Calculated properties

crystal & symmetry & case & method & remark & result \\
\hline
Ag1 Cu1 Sb1(100) slab & P4/nmm & thickness t = 12.5 Å & HISS & - & work function 4.86 eV \\
Ba2 Cl6 Sr1 & P$\bar{6}$2m & sulfur substitutional on chlorine (S$_\text{Cl}$) (12-fold site), 1 out of 36 & r2SCAN+D3(BJ)-ATM & - & calculated widest gap near the Fermi level 2.891 eV; calculated gap between filled and empty levels 1.066 eV \\
Y2Ge3 & Immm & - & PBEsol & - & lattice constant a 4.011 Å; lattice constant b 6.315 Å; lattice constant c 8.318 Å \\
Ba3 Hf1 O9 Sc2 & P$\bar{3}$m1 & neutral barium vacancy (V$_\text{Ba}$) (site 1 of 2), 30-site supercell, all Δμ = 0 relative to the elemental phases & SCAN & doubtful: it includes the strain energy of another functional's geometry & formation energy 10.37 eV \\
CaPtSiGe2 & I4mm & (100) surface, 17.4 Å film & PBEsol & - & density of states within about 0.2 eV of the Fermi level 0.320 states/eV per atom \\
C1 Cr1 Mn2 & Cmcm & neutral manganese vacancy (V$_\text{Mn}$), cell size N$_{atoms}$ = 24 & HSE06 & - & density of states within about 0.4 eV of the Fermi level 0.553 states/eV per atom \\
Hf2V3Fe & R-3m & Ta substituting for Hf, 1 in 8 & optB88-vdW & doubtful: it includes the strain energy of another functional's geometry & substitution energy -0.11 eV \\
Cu4 Mg1 Y1 & F$\bar{4}$3m & - & LDA & - & density of states within about 0.4 eV of the Fermi level 0.443 states/eV per atom \\